| Crystal | Case | Functional | Remark | Eb (>0 bound) vs. interstitial F at 5.1 Å in a-Al2O3, EF = E_VBM(Ge) [eV] | F passivation (binding) energy vs. interstitial F at 5.1 Å depth in amorphous Al2O3, EF − EV = Eg/2 in Ge, positive if bound [eV] |
|---|---|---|---|---|---|
| fluorine–oxygen-vacancy complex in the vicinity of the Ge(001)–Al2O3 interface | 0.4 Å into the amorphous Al2O3 from interface 1, the upper (001) face of Ge against Al2O3 | HSE06 | one site in one model; includes a wider rearrangement of the stack; not checked against measurements | 1.42 | 0.76 |